Computed values

At the DFT-r2SCAN level, Mg2Ti3C2O3 [#166] shows a net magnetic moment μ of 0.00 μB/atom. According to r2SCANh, LuAu2ScS4 [#26] has a net magnetic moment μ of 0.00 μB/atom.